Ta2WN3 (space group P-6, No. 174), ε_[0001] = -2.25%, uniaxial by PET-OMAD-S (machine-learned potential) → strain-induced change in total energy 10.01 meV atom⁻¹, uniaxial tensile stress (negative in compression) -12.95 GPa
filled skutterudite LaRu4P12, ε_biax = -0.8% in the (111) plane by PET-OMAD-S (machine-learned potential) → strain-induced change in total energy 2.003 meV atom⁻¹, direction-averaged in-plane stress σip (positive for tension) -2.688 GPa
Nb8C3N5 (space group Amm2), +1.5% uniaxial strain along [010] by MACE-MPA-0 (machine-learned potential) → strain-induced change in total energy 3.856 meV atom⁻¹, uniaxial tensile stress (negative in compression) 7.392 GPa
ordered Ga0.25Al0.75As (space group P-3m1, No. 164), ε_biax = -2.4% in the (11-20) plane by PET-MAD-S 1.6 (machine-learned potential) → strain-induced change in total energy 8.813 meV atom⁻¹, direction-averaged in-plane stress σip (positive for tension) -3.326 GPa
CdZn2O3 (space group I-4m2, No. 119), ε_biax = -0.75% in the (001) plane by LDA → strain-induced change in total energy 0.369 meV atom⁻¹, direction-averaged in-plane stress σip (positive for tension) -0.634 GPa
SnCSi2O8 (space group C2), -2.25% biaxial strain in the (001) plane by PBEsol0 (remark: doubtful: it includes the strain energy of another functional's geometry) → strain-induced change in total energy -1.828 meV atom⁻¹
ordered In0.625Ga0.375Se (space group P3m1, No. 156), applied [0001]–[1-100] shear of +2.4% by rev-vdW-DF2 → strain-induced change in total energy 0.468 meV atom⁻¹, σ_shear 0.221 GPa
CoMoGe2 (space group P2_1, No. 4), ε_[010] = +2%, uniaxial by PET-OMAD-S (machine-learned potential) → strain-induced change in total energy 3.767 meV atom⁻¹, uniaxial tensile stress (negative in compression) 4.423 GPa
Ta2GeTe (space group Imm2, No. 44), (010) in-plane biaxial strain of +3%, no out-of-plane cell relaxation by CHGNet 0.3.0 (machine-learned potential) (remark: doubtful: it relaxed to a cell whose proportions differ from the given one's by over 8%) → strain-induced change in total energy 26.61 meV atom⁻¹, direction-averaged in-plane stress σip (positive for tension) 6.683 GPa
1T-HfS2, (0001) in-plane biaxial strain of +3%, no out-of-plane cell relaxation by LDA → strain-induced change in total energy 19.77 meV atom⁻¹, direction-averaged in-plane stress σip (positive for tension) 4.817 GPa
K2MnS2 (space group Ibam, No. 72), ε_[100] = -0.8%, uniaxial by MACE-MPA-0+D3(BJ) (machine-learned potential) → strain-induced change in total energy 0.104 meV atom⁻¹, uniaxial tensile stress (negative in compression) -0.159 GPa
Y3Sc2AlN6 (space group Cm, No. 8), ε_biax = -0.8% in the (100) plane by r2SCAN → strain-induced change in total energy 2.100 meV atom⁻¹, direction-averaged in-plane stress σip (positive for tension) -3.168 GPa
InGaPAs (space group P3m1, No. 156), ε_biax = +2.4% in the (0001) plane by GFN1-xTB (tight binding) → strain-induced change in total energy 10.31 meV atom⁻¹, direction-averaged in-plane stress σip (positive for tension) 2.717 GPa
SiBr3 (space group C2/m), +1.12% shear strain between [100] and [010] by r²SCAN+D3(BJ) → strain-induced change in total energy 0.081 meV atom⁻¹, σ_shear 0.068 GPa
HfTiSn2S8 (space group C2/m, No. 12), applied [100]–[010] shear of +1.5% by PBE → strain-induced change in total energy 0.438 meV atom⁻¹, σ_shear 0.403 GPa
4H-SiC, ε_biax = +1.5% in the (0001) plane by vdW-DF-C09 → strain-induced change in total energy 8.512 meV atom⁻¹, direction-averaged in-plane stress σip (positive for tension) 8.248 GPa
SiO2 (space group P1), -2.4% biaxial strain in the (001) plane by Vashishta (force field) → strain-induced change in total energy 3.191 meV atom⁻¹, direction-averaged in-plane stress σip (positive for tension) -1.282 GPa
In3PAs2 (space group Pmm2, No. 25), ε_biax = +2% in the (001) plane by PBEsol → strain-induced change in total energy 4.677 meV atom⁻¹, direction-averaged in-plane stress σip (positive for tension) 1.396 GPa
SnPb2S3 (space group Immm, No. 71), ε_biax = +1.5% in the (001) plane by PET-MAD-S 1.6 (machine-learned potential) → strain-induced change in total energy 3.379 meV atom⁻¹, direction-averaged in-plane stress σip (positive for tension) 1.373 GPa
Ba2ZrTiO6 (space group P4/mmm, No. 123), ε_[100] = +1.2%, uniaxial by rigid-ion Morse (force field) → strain-induced change in total energy 1.585 meV atom⁻¹, uniaxial tensile stress (negative in compression) 3.048 GPa
Ga5AlSb6 (space group P3m1, No. 156), ε_biax = -0.75% in the (11-20) plane by r2SCAN → strain-induced change in total energy 1.391 meV atom⁻¹, direction-averaged in-plane stress σip (positive for tension) -0.945 GPa
ordered Hf0.2Zr0.8O2 (space group I4/m, No. 87), ε_biax = +1% in the (100) plane by SevenNet-l3i5 (machine-learned potential) → strain-induced change in total energy 3.116 meV atom⁻¹, direction-averaged in-plane stress σip (positive for tension) 4.427 GPa
Hf2Nb3 (space group Fmmm), +0.75% biaxial strain in the (100) plane by PET-OMat-S (machine-learned potential) → strain-induced change in total energy 0.798 meV atom⁻¹, direction-averaged in-plane stress σip (positive for tension) 0.836 GPa
WMo3Se4Te4 (space group Pm, No. 6), ε_biax = +0.75% in the (001) plane by rev-vdW-DF2 → strain-induced change in total energy 1.322 meV atom⁻¹, direction-averaged in-plane stress σip (positive for tension) 1.300 GPa